Simulation summary

Q: What does r²SCAN give for GaPtTa₆ (Pm3̄, No. 200) (remark: metallic, and in good metals electrons carry most of the heat)?
A: The bulk/shear modulus ratio is 2.18, the speed of sound (longitudinal) is 4.64 km/s, the transverse sound velocity is 2.48 km/s, the Debye sound velocity vD is 2.77 km/s, the characteristic Debye temperature Θ is 319 K and the minimum phonon thermal conductivity is 0.80 W/m·K.

Task: estimate the r²SCAN result for In6Sn2Bi (C2/c).
Answer: plasma frequency 4.05 eV, RMS Fermi velocity 6.31 ×10⁵ m/s, electrical resistivity times electron MFP 20.7 ×10⁻¹⁶ Ω m², lowest plasma frequency ωp 3.91 eV, largest principal plasma frequency 4.22 eV and electrical resistivity times electron mean free path (ρ·λ) for transport along the best axis 19.4 ×10⁻¹⁶ Ω m²

Task: estimate the r²SCAN result for BaPdPtGe2 (I-4m2).
Answer: Fermi-level density of states g(EF) in the presence of SOC 0.53 per eV per atom

Task: estimate the r²SCAN result for CaMg₈Pd₄ (I4/mmm, No. 139).
Answer: plasma frequency 5.41 eV, RMS Fermi velocity 7.37 ×10⁵ m/s, electrical resistivity times electron MFP 13.1 ×10⁻¹⁶ Ω m², lowest plasma frequency ωp 4.24 eV, largest principal plasma frequency 5.91 eV and electrical resistivity times electron mean free path (ρ·λ) for transport along the best axis 11.2 ×10⁻¹⁶ Ω m²